At the DFT-HSE06 level, Cm2Ti2O5S2 [I4/mmm, no. 139] shows a computed lowest direct bandgap of 1.89 eV and a computed fundamental gap including spin–orbit effects of 1.77 eV.
At the DFT-r2SCAN level, Rh5IrPt6 [Immm, no. 71] shows a 4d-projected electron count per Rh site in the occupied bands of 8.2, a centre of gravity of the occupied Rh 4d states with respect to the Fermi energy of -2.83 eV, a 5d-projected electron count per Ir site in the occupied bands of 7.8, a centre of gravity of the occupied Ir 5d states with respect to the Fermi energy of -3.43 eV, a 5d-projected electron count per Pt site in the occupied bands of 8.8 and a centre of gravity of the occupied Pt 5d states with respect to the Fermi energy of -3.94 eV.
At the r²SCAN+U level, MnIn2F8 [C2/m, no. 12] shows an n-type DOS effective mass of 0.51 mₑ, a conduction band effective density of states N_c at 300 K of 9.1e+18 cm⁻³, an energy separation to the next conduction band of the same spin of 2.17 eV, a m_h of 10 mₑ, a hole DOS mass m_dh of 7.7 mₑ and a VB effective density of states at 300 K of 5.4e+20 cm⁻³.
At the r²SCAN+rVV10 level, Eu2Cd2As3 [C2/m] shows a Eu 5d projected DOS at the Fermi level (states/eV per Eu atom) of 0.077, a Eu 4f projected DOS at the Fermi level (states/eV per Eu atom) of 0.23, a Cd 4d projected DOS at the Fermi level (states/eV per Cd atom) of 0.002, an As 4s projected DOS at the Fermi level (states/eV per As atom) of 0.012 and an As 4p projected DOS at the Fermi level (states/eV per As atom) of 0.068.